First-principles data

Formula  Case  Functional  Remark  Result
a-Si4O5N2  one HCl molecule  r²SCAN+rVV10  not checked against measurements; a learned potential made the glass; for the intact gas, which may also react with the glass  solution energy at the lowest site (from the free gas, negative if bound, median over 5 cells) -0.29 eV; solution energy at the lowest site with zero-point energy (from the free gas, negative if bound, median over 5 cells) -0.23 eV
fluorine-doped silicate glass (SiOF) with 7 at% F (Si36F8O68 supercell)  one Kr atom  r²SCAN on r²SCAN+rVV10 geometries  not checked against measurements; the glass is a bond-switching model  solution energy at the lowest site (from the free gas, negative if bound, median over 5 cells) -0.06 eV
Si40O70 model of amorphous SiOₓ with x = 1.75  one H2 molecule  r²SCAN+rVV10  not checked against measurements; the glass is a bond-switching model  solution energy at the lowest site (from the free gas, negative if bound, median over 5 cells) -0.13 eV; solution energy at the lowest site with zero-point energy (from the free gas, negative if bound, median over 5 cells) -0.08 eV
a-HfSiO4  one H2 molecule  PBE0-D3(BJ) on r²SCAN+rVV10 geometries  not checked against measurements; a learned potential made the glass  solution energy at the lowest site (from the free gas, negative if bound, median over 5 cells) -0.19 eV
Si44O66 model of amorphous SiOₓ with x = 1.5  one H2O molecule  r²SCAN on r²SCAN+rVV10 geometries  not checked against measurements; the glass is a bond-switching model  solution energy at the lowest site (from the free gas, negative if bound, median over 5 cells) -0.46 eV
a-Si:H supercell of composition H12Si108 (hydrogen atomic fraction 10%)  one CH4 molecule  rev-vdW-DF2 on r²SCAN+rVV10 geometries  not checked against measurements; a learned potential made the glass  solution energy at the lowest site (from the free gas, negative if bound, median over 5 cells) 0.07 eV
amorphous Zr2Al2O7  one He atom  r²SCAN on r²SCAN+rVV10 geometries  not checked against measurements; a learned potential made the glass  solution energy at the lowest site (from the free gas, negative if bound, median over 5 cells) 0.27 eV
a-ZrO2  one Kr atom  PBE0-D3(BJ) on r²SCAN+rVV10 geometries  not checked against measurements; a learned potential made the glass  solution energy at the lowest site (from the free gas, negative if bound, median over 5 cells) 1.76 eV
amorphous SiOCN with 11% H (modelled as Si40O40N18C10H14)  one CH4 molecule  r²SCAN on r²SCAN+rVV10 geometries  not checked against measurements; the glass is a bond-switching model  solution energy at the lowest site (from the free gas, negative if bound, median over 5 cells) -0.12 eV
phosphorus-doped oxide (PSG) with 1 P per 8 Si (Si32P4O74 cell)  one H2O molecule  rev-vdW-DF2 on r²SCAN+rVV10 geometries  not checked against measurements; the glass is a bond-switching model  solution energy at the lowest site (from the free gas, negative if bound, median over 5 cells) -0.50 eV
amorphous SiO2 of ordinary density, built by bond switching  one Ne atom  r²SCAN on r²SCAN+rVV10 geometries  not checked against measurements; the glass is a bond-switching model  solution energy at the lowest site (from the free gas, negative if bound, median over 5 cells) -0.07 eV
a-GeS2  one H2 molecule  rev-vdW-DF2 on r²SCAN+rVV10 geometries  not checked against measurements; a learned potential made the glass  solution energy at the lowest site (from the free gas, negative if bound, median over 5 cells) -0.12 eV
a-C:H with 36 at.% H (modeled as C96H54)  one NO molecule  rev-vdW-DF2 on r²SCAN+rVV10 geometries  not checked against measurements; the glass is a bond-switching model; the search can miss sites where the gas takes an electron or reacts  solution energy at the lowest site (from the free gas, negative if bound, median over 5 cells) -0.37 eV
amorphous Si3N4  one H2 molecule  r²SCAN on r²SCAN+rVV10 geometries  not checked against measurements; a learned potential made the glass; for the intact gas, which may also react with the glass  solution energy at the lowest site (from the free gas, negative if bound, median over 5 cells) 0.18 eV
hydrogenated amorphous silicon carbide (SiC:H) with 42% H (modelled as Si40C44H60)  one triplet O2 molecule  r²SCAN+rVV10  not checked against measurements; the glass is a bond-switching model; the search can miss sites where the gas takes an electron or reacts  solution energy at the lowest site (from the free gas, negative if bound, median over 5 cells) -0.17 eV; solution energy at the lowest site with zero-point energy (from the free gas, negative if bound, median over 5 cells) -0.14 eV
amorphous sp²-bonded BN  one Ne atom  r²SCAN on r²SCAN+rVV10 geometries  not checked against measurements; the glass is a bond-switching model; in some cells counted from a lower form of the glass  solution energy at the lowest site (from the free gas, negative if bound, median over 5 cells) -0.07 eV
porous organosilicate glass (SiCOH) with two methyl groups to three Si (modelled as Si27C18O45H54)  one He atom  r²SCAN+rVV10  not checked against measurements; the glass is a bond-switching model  solution energy at the lowest site (from the free gas, negative if bound, median over 5 cells) -0.03 eV; solution energy at the lowest site with zero-point energy (from the free gas, negative if bound, median over 5 cells) -0.01 eV
amorphous TiO2  one He atom  r²SCAN on r²SCAN+rVV10 geometries  not checked against measurements; a learned potential made the glass  solution energy at the lowest site (from the free gas, negative if bound, median over 5 cells) 0.19 eV
organosilicate glass (SiCOH) with one methyl group to three Si (modelled as Si30C10O55H30)  one NO molecule  r²SCAN on r²SCAN+rVV10 geometries  not checked against measurements; the glass is a bond-switching model; the search can miss sites where the gas takes an electron or reacts; in some cells a lower site may be missing  solution energy at the lowest site (from the free gas, negative if bound, median over 5 cells) -0.11 eV
a-HfO2  one He atom  rev-vdW-DF2 on r²SCAN+rVV10 geometries  not checked against measurements; a learned potential made the glass  solution energy at the lowest site (from the free gas, negative if bound, median over 5 cells) 0.27 eV
OSG network (SiCOH) of composition Si22C22O33H66 with as many CH3 groups as silicon atoms  one H2 molecule  r²SCAN+rVV10  not checked against measurements; the glass is a bond-switching model  solution energy at the lowest site (from the free gas, negative if bound, median over 5 cells) -0.11 eV; solution energy at the lowest site with zero-point energy (from the free gas, negative if bound, median over 5 cells) -0.04 eV
amorphous silicon nitride with 20 at.% incorporated H (SiN:H, simulated as Si44N62H26)  one NH3 molecule  r²SCAN+rVV10  not checked against measurements; the glass is a bond-switching model; for the intact gas, which may also react with the glass; in some cells counted from a lower form of the glass  solution energy at the lowest site (from the free gas, negative if bound, median over 5 cells) -0.82 eV; solution energy at the lowest site with zero-point energy (from the free gas, negative if bound, median over 5 cells) -0.69 eV
hydrogenated amorphous SiCN with 39 atomic percent hydrogen (simulated as Si36N22C28H54)  one HF molecule  r²SCAN on r²SCAN+rVV10 geometries  not checked against measurements; the glass is a bond-switching model; for the intact gas, which may also react with the glass  solution energy at the lowest site (from the free gas, negative if bound, median over 5 cells) -0.66 eV
amorphous HfAl2O5  one H2O molecule  rev-vdW-DF2 on r²SCAN+rVV10 geometries  not checked against measurements; a learned potential made the glass; for the intact gas, which may also react with the glass; in some cells counted from a lower form of the glass  solution energy at the lowest site (from the free gas, negative if bound, median over 5 cells) -0.31 eV
borophosphosilicate glass with three B and two P to 14 Si (modelled as Si28B6P4O75)  one HF molecule  rev-vdW-DF2 on r²SCAN+rVV10 geometries  not checked against measurements; the glass is a bond-switching model; for the intact gas, which may also react with the glass  solution energy at the lowest site (from the free gas, negative if bound, median over 5 cells) -0.58 eV
hydrogenated amorphous SiCN with 21 atomic percent hydrogen (simulated as Si46N32C26H28)  one triplet O2 molecule  rev-vdW-DF2 on r²SCAN+rVV10 geometries  not checked against measurements; the glass is a bond-switching model; the search can miss sites where the gas takes an electron or reacts; for the intact gas, which may also react with the glass; in some cells the gas is partly an ion, which semilocal DFT favours, or some of the gas's spin passes to the glass, or another electronic state may be lower  solution energy at the lowest site (from the free gas, negative if bound, median over 5 cells) -0.31 eV
H-free amorphous silicon oxycarbide with 9 at.% C (Si42C10O64 model)  one Kr atom  r²SCAN on r²SCAN+rVV10 geometries  not checked against measurements; the glass is a bond-switching model  solution energy at the lowest site (from the free gas, negative if bound, median over 5 cells) -0.09 eV
amorphous AlN  one Ne atom  PBE0-D3(BJ) on r²SCAN+rVV10 geometries  not checked against measurements; a learned potential made the glass; in some cells counted from a lower form of the glass  solution energy at the lowest site (from the free gas, negative if bound, median over 5 cells) 1.14 eV